Calculated properties

Au_{Si}–Mn_{i} in Si (charge state +1, total spin 3/2, approximate point group C3v) was studied in r2SCAN on HSE06 geometries (remark: may be spin-contaminated; sensitive to the k-mesh), where its total spin population on the Au atoms equals -0.21 electrons, its total spin population on the Mn atoms equals 3.73 electrons and its total spin population on the Si atoms equals -0.53 electrons.